Computed values

Within r2SCAN+rVV10 on rev-vdW-DF2 geometries, an ordered monolayer of the phosphonic acid C12H27O3P (R-PO(OH)2 → RPO3H* + H*, R = dodecyl, H* on a surface anion) on bare rutile TiO2(110) (remark: not checked against measurements; sensitive to the slab's thickness; a small difference, which magnifies errors; at one density or more, not every molecule is bonded to the surface; at one density or more, protons moved, so the layer isn't quite the equation's product) is found to have a grafting energy per additional molecule between grafting densities of 3.49 and 5.23 nm⁻² (negative = favourable) of -1.9 eV. Within rev-vdW-DF2//r2SCAN+rVV10, the etch step (*Si)SiF3 + HF(g) → *SiH + SiF4(g) (HF breaking the last Si-Si back bond; once the site has reacted with 2 HF) on H-covered Si(110) with one adatom bound to each topmost Si (1.25 nm² cell) (remark: not checked against measurements) is found to have an initial-state adsorption energy Ead (negative for binding) of -0.19 eV. the gas-phase reaction AlMeCl2(NHMe2) → AlMeCl2 + HNMe2 was studied in a collision-limit estimate on PBE0-D3(BJ) (remark: not checked against measurements), where its log10 of an upper bound on the high-pressure rate constant in s⁻¹ at 200 °C equals 1.6, its log10 of an upper bound on the high-pressure rate constant in s⁻¹ at 300 °C equals 4.5 and its log10 of an upper bound on the high-pressure rate constant in s⁻¹ at 400 °C equals 6.6. Within r2SCAN+rVV10, an N atom (in Cl3H3MoN2; bonded to 2 H and N; donating an H bond to O) of the adsorbed product of the step O-MoCl4* + N2H4 → O-MoCl3(NHNH2)* + HCl (earlier: MoCl5 binds at O-H and loses Cl as HCl) on silanol-terminated SiO2 (α-cristobalite, (101) face) with 4.9 single ≡Si–OH sites per nm² (coverage 0.61 per nm²) (remark: the product may have lower forms) is found to have a d(N–H) of 1.01 Å, a N–N bond length of 1.33 Å, a H···O distance of the donated hydrogen bond of 2.26 Å and a height along the surface normal, measured from the adsorbate-free slab's topmost heavy atom of 0.8 Å. Within PBE0-D3(BJ)//ωB97X-D3(BJ), H⁻ formation from gaseous CHFBr by electron-induced ion-pair dissociation, leaving CFBr⁺ (remark: not checked against measurements) is found to have a thermodynamic threshold (T = 0 K) of 12.45 eV. Within r2SCAN+rVV10, the reaction InCl3(py)* + pyridine(g) → InCl3(py)2* (py = pyridine) at a top In atom (originally bonded to 5 O) on clean (111) surface of bixbyite In2O3 (1.78 nm² cell) (remark: not checked against measurements; a state may be metastable) is found to have a ΔE of ligand uptake of -1.20 eV. a Si dangling bond (backed by two O and one Si) near the interface of SiO2 on Si(110) (1.4 Å into the amorphous SiO2 from interface 1, total charge 0, reaction: Si• + HF → Si-F + H) was studied in r2SCAN+rVV10 (remark: one path at one site in one model; the released atom ends up bonded, not free; more than one step, with one saddle converged; not checked against measurements), where its energy at the top of the minimum-energy path relative to the unreacted neutral dangling bond and isolated HF equals -0.15 eV. Within r2SCAN+rVV10 on rev-vdW-DF2 geometries, an ordered monolayer of the alkyne C14H26 (R-C≡CH → RCC* + ½ H2, R = dodecyl) on W(110) (clean surface) (remark: not checked against measurements; a small difference, which magnifies errors) is found to have a grafting energy per additional molecule between grafting densities of 3.54 and 4.04 nm⁻² (negative = favourable) of -3.8 eV and a grafting energy per additional molecule between grafting densities of 4.04 and 4.72 nm⁻² (negative = favourable) of -4.7 eV. Aniline adsorbed on bare TiN(100) (1.16 nm² cell, gas at 10 Pa) was studied in transition-state theory on rev-vdW-DF2//r2SCAN+rVV10 (remark: not checked against measurements), where its log10(equilibrium coverage) of the molecularly adsorbed species at 250 °C, as a fraction of sites and with reactions neglected equals -3.1. Within binary-encounter-Bethe (BEB) theory on Hartree-Fock orbitals with an ωB97M-V threshold, gaseous Zr(MeCp) (name: (methylcyclopentadienyl)zirconium) (remark: not checked against measurements; Hartree-Fock's electronic state may differ from DFT's; a ground state's spin is unsure) is found to have a Maxwellian-averaged ionization rate coefficient at an electron temperature of 2 eV of 4.4e-15 m³/s, a Maxwellian-averaged ionization rate coefficient at an electron temperature of 3 eV of 1.6e-14 m³/s, a Maxwellian-averaged ionization rate coefficient at an electron temperature of 5 eV of 5.5e-14 m³/s and a Maxwellian-averaged ionization rate coefficient at an electron temperature of 10 eV of 1.9e-13 m³/s. Within PBE0-D3(BJ)//ωB97X-D3(BJ), the gas-phase dissociative electron attachment e⁻ + P(vinyl) → P + C2H3⁻ (remark: not checked against measurements) is found to have a thermodynamic threshold (T = 0 K) of 3.12 eV. gaseous MoF(NH2) (name: amidofluoromolybdenum) was studied in CCSD(T)//ωB97X-D3(BJ) (remark: not checked against measurements; a ground state's spin is unsure), where its adiabatic EA equals 0.83 eV and its vertical detachment energy of the anion equals 0.84 eV. Within rev-vdW-DF2, the reaction Ni(acac)2* → Ni(acac)* + acac* on Al/Ni-terminated NiAl(110) precovered with 12.2 Al per nm² (1.64 nm² cell, acac: acetylacetonate) (remark: the barrier may be far too high, as the path may not begin at the reactant's lowest pose; the saddle has no imaginary mode on a rigid slab; the saddle is mainly another motion than the bond's breaking) is found to have a r(Ni···O) of the scissile bond in the transition structure of 2.01 Å, a net atomic Bader charges summed over the adsorbate in the transition state of -3.00 e and a ZPVE correction to the forward barrier height of 0.01 eV. Within optB88-vdW//rev-vdW-DF2, SiSiSi on the (111) surface of rhodium (remark: the same calculation in rev-vdW-DF2 missed its lab check; an adsorbate's atoms are at most weakly bonded to each other) is found to have a formation energy ΔEf with respect to gaseous SiH4 and H2 of -3.87 eV. the aminosilane (CH3)3Si-N(CH3)2 on an otherwise adsorbate-free Pd(111) facet (coverage 0.95 per nm², intact) was studied in r2SCAN+rVV10, where its shortest N(adsorbate)-Pd(surface) bond length equals 2.28 Å, its maximum change in Si–N bond length upon adsorption equals 0.082 Å, its maximum change in C–N bond length upon adsorption equals 0.030 Å and its maximum change in Si–C bond length upon adsorption equals -0.018 Å. Within unimolecular rate theory on ωB97M(2)//PBE0-D3(BJ), gaseous IrCp(CO)2 (10 Pa in 100 Pa of N2) (remark: the same calculation in ωB97M-V missed its lab check on main-group rates; the fastest channel needs a change of spin, so may be far slower; a ground state's spin is unsure) is found to have a log10(k_max / s⁻¹) for total one-step unimolecular decomposition at 100 °C, with k_max an upper bound of -22.8, a log10(k_max / s⁻¹) for total one-step unimolecular decomposition at 200 °C, with k_max an upper bound of -14.0, a log10(k_max / s⁻¹) for total one-step unimolecular decomposition at 300 °C, with k_max an upper bound of -8.3, a log10(k_max / s⁻¹) for total one-step unimolecular decomposition at 400 °C, with k_max an upper bound of -4.4 and a minimum possible temperature for the overall single-step unimolecular decomposition rate to reach 0.01 s⁻¹ of 480 °C. Within r2SCAN+rVV10, a shorted MIM structure with nickel-terminated NiAl(001) plates and a (001)-oriented P4mm PbTiO3 insulator (17 cation planes thick, ending in TiO2, CsCl-type NiAl strained to fit the film, abrupt single-domain model) (remark: not checked against measurements) is found to have an out-of-plane strain at the film center relative to bulk with the same in-plane lattice parameters of -2.3 % and a mean cation–anion relative polar displacement along the plane normal in the bulk of 0.41 Å. Interstitial fluorine (F_i) in tetragonal rutile tin dioxide was studied in HSE (remark: the guest may have taken a host atom's site; this charge state isn't settled), where its d_min(F–Sn), q = +2 equals 2.12 Å. the reaction Ru(cymene)(chd)(g) + 32 N2O(g) → Ru(s) + 16 CO2(g) + 11 H2(g) + 32 N2(g) (chd: 1,3-cyclohexadiene, cymene: p-cymene) was studied in CCSD(T) with measured sublimation enthalpies, where its reaction enthalpy at 298 K equals -94.78 eV. Within r²SCAN, N_O in amorphous In-Ga-Zn-O (In:Ga:Zn = 2:3:1) (charge -1, as a nitride ion, with N bonded to Ga at 1.93 Å, Ga at 1.98 Å, In at 2.10 Å, In at 2.19 Å) (remark: a learned potential made the glass) is found to have a highest harmonic vibrational frequency of the defect atoms (host fixed) of 661 cm-1 and a net Bader charge of that nitrogen atom of -1.61 e. an isolated neutral He–Ge atom pair (lowest electronic state found, classical scattering by the repulsive part of the potential, by centre-of-mass energy) was studied in scalar-relativistic r2SCAN (remark: not checked against measurements), where its momentum transfer cross-section σmt at a collision energy of 100 eV equals 1.34 Å², its momentum transfer cross-section σmt at a collision energy of 300 eV equals 0.634 Å², its momentum transfer cross-section σmt at a collision energy of 1000 eV equals 0.240 Å² and its momentum transfer cross-section σmt at a collision energy of 3000 eV equals 0.0871 Å². gaseous NbH2 (name: niobium dihydride) was studied in ωB97M-V//ωB97X-D3(BJ) (remark: not a one-electron transition, so may not be a spectrum's first strong band), where its Nb 4d contribution to the hole orbital after ionisation without geometry relaxation equals 56 %, its Nb 5s contribution to the hole orbital after ionisation without geometry relaxation equals 38 %, its proportion of the orbital losing an electron on vertical ionization that is not described by the free atoms' occupied shells equals 4 % and its r_rms (ionized orbital, vertical ionization) equals 1.6 Å. Within HSE, interstitial C in monoclinic ZrO2 in P21/c (charge +1, spin 1/2, about C1 symmetry, nucleus: Zr with 7 O at 2.04 to 2.26 Å, 3.02 Å from the atom with the most spin) (remark: this charge is never the stable one; the isotropic part is numerically unsure by about 3 MHz; the isotropic part lacks core polarization) is found to have an A(⁹¹Zr) principal value (smallest in magnitude) of -17.0 MHz, a ⁹¹Zr hyperfine interaction tensor eigenvalue of second-largest magnitude of -17.7 MHz and a largest-magnitude principal value of the ⁹¹Zr hyperfine tensor of -24.9 MHz. The silicon recoil atom in ordered Si0.5Ge0.5 in F-43m (bonded to 4 Ge, 144-atom cell at 0 K, kicked along [0.34 0.92 -1], 49° from pointing at a bonded neighbour, on a line that passes 1.0 Å from the Si atom 3.8 Å ahead) was studied in r2SCAN molecular dynamics (remark: not checked against measurements; from the kinematics of one head-on collision with a free atom), where its E_min of Xe ions to transfer Ed (any surviving defect) equals 17.9 eV and its threshold electron energy for any lasting knock-on damage equals 119 keV.